| Formula | Space group | System | Method | Result |
|---|---|---|---|---|
| orthorhombic BiSc3S6 | No. 43 | - | HSE06 | calculated smallest valence-to-conduction band separation at the same k-point 2.46 eV |
| monoclinic LaIn3S6 | No. 11 | - | r2SCAN+rVV10 | E_form -1.20 eV atom⁻¹ |
| orthorhombic LaRhGa2 | No. 65 | - | PBEsol | mass per unit volume 7.81 g/cm³; ΔE vs. competing phases 37 meV atom⁻¹; density of states at the Fermi level 0.76 per eV per atom |
| orthorhombic Mn2Pd5Sn (001) surface | No. 55 | - | r2SCAN+rVV10 | E_surf 1.81 J/m2 |
| Li3NbO4 | I-43m | - | HSE06 | E_form -2.50 eV atom⁻¹ |
| Ni3Ti-type HfPt3 | - | - | r²SCAN | calculated energy band gap 0.00 eV |
| rhombohedral Zr8C3O2 (0001) surface | No. 166 | - | r²SCAN | E_vac − E_F 4.33 eV |
| HoTl | Pm-3m | (111) surface | r²SCAN | E_surf 0.94 J/m2 |